First-principles data

formula & symmetry & system & theory & remark & result \\
\hline
Sn$_{2}$PdMg$_{2}$ & I4$_{1}$/amd, tetragonal & - & MACE-MPA-0 (machine-learned potential) & - & cell volume per atom 22.0 Å³ per atom \\
Mg$_{3}$V$_{2}$O$_{8}$ (magnesium orthovanadate) & R-3m, rhombohedral & sulfur atom occupying an oxygen lattice site (S$_{O}$) (3-fold site), 1-in-32 replacement & optB88-vdW & doubtful: it includes the strain energy of another functional's geometry & substitution energy 3.62 eV \\